DFT results

ZrAg5 [C2/m], Ag-site Li (next to 12 Ag), on 1 of 30 sublattice sites by r²SCAN => ΔE_sub -0.59 eV